Computed values

Calculations on Fe₃IBr₇ (space group P1) with r2SCAN+U+rVV10 yield a valence-band density-of-states effective mass of 3.6 m_e, an effective density of states in the valence band at 300 K of 1.7e+20 cm^-3 and an energy offset ΔE to the next same-spin valence band of 0.04 eV.
Calculations on CsPuF3 (space group C2/m) with DFT-r2SCAN yield a magnetization M of 0.0 μB per atom.